First-principles data

We ran r2SCAN ΔSCF on r2SCAN+rVV10 geometries on a surface Hf atom (bonded to 4 O and 4 F; 2.7 Å below the adsorbate-free surface's top heavy atom; one of 3 alike) beside intact adsorbed aniline on fluorinated ($\bar{1}$11) face of monoclinic-phase HfO$_2$ carrying 18.3 fluorine atoms per square nanometer (θ = 0.76 nm⁻²) (remark: its lab check passed, but had no case like this; the surface is metastable, as it has a lower form; a bond of the surface opens; less sure for a transition metal in a compound) and found that its Hf 4f7/2 core-level shift with respect to the substrate line is 0.86 eV, its initial-state component of the Hf 4f7/2 binding energy shift with respect to the substrate line is 0.70 eV and its final-state component of the Hf 4f7/2 CLS (referenced to the substrate line) is 0.16 eV.